Calculated properties

DFT (r2SCAN) run on Tl2TeSeO6F2 (Pm) (remark: doubtful: the cell and its end members may not have kept one structure) finished: TlSeO3F–TlTeO3F mixing energy (P21/m endmembers as reference) = -0.872 meV per atom